Simulation summary

Formula  System  Theory  Remark  QCC C_Q for In-115 [MHz]  Asymmetry parameter η of the electric field gradient tensor
amorphous InGaZnO4 (cooled at 270 K/ps)  In atom (bonded to 6 O; 2.73 Å from the defect) at interstitial H (charge +1; as a hydroxyl; nearest metals Ga at 2.4 Å, Zn at 2.6 Å, Ga at 2.6 Å, In at 2.7 Å and In at 2.7 Å)  r²SCAN  such values missed their lab check, which had only other elements; a learned potential made the glass; the sign means little, as η is near 1  -216  1